First-principles data

HISS+SOC gives the (010) surface of In2PSb (Cm) (4.4 Å film) a calculated smallest direct gap of 2.432 eV.
r2SCAN predicts that a neutral Al-on-Rh antisite in BaRhAl6 (P4/mmm) (32-atom cell) has an average outward breathing displacement of the defect's nearest neighbours of 0.155 Å and a largest displacement of a host atom of 0.156 Å.
PBEsol gives a neutral Ca interstitial in Ca2Rh3AlSi4 (P-4m2) (30-atom cell) a DOS within ~0.4 eV of E_F of 0.435 states/eV per atom.
AM05 gives AuAl7 (Fm-3m) (remark: doubtful) a DOS within ~0.4 eV of E_F of 0.371 states/eV per atom.
r2SCAN gives a neutral O vacancy (site 1 of 2) in Li2TiO3 (C2/c) (36-atom cell) (remark: doubtful: the moment doesn't fit the electron count, so bands are partly filled on this k-mesh) a M_tot per cell of 1.253 μ_B and a highest spin magnetic moment among all atomic sites of 0.327 μ_B.
rMS-RPBEl gives a 2D sheet of scandium sesquisulfide (No. 164) (3 layers thick) a CBM effective mass of 0.83 m_0.
PBEsol gives a Ge substitutional on Al (GeAl) in Heusler AlCo₂Nb (No. 225) (1 out of 8) a DOS within ~0.4 eV of E_F of 0.555 states/eV per atom, a M_tot per cell of 16.79 μ_B and a highest spin magnetic moment among all atomic sites of 1.060 μ_B.
PBEsol predicts that Ru₂SrBGe₂ (No. 123) has a DOS within ~0.4 eV of E_F of 0.395 states/eV per atom.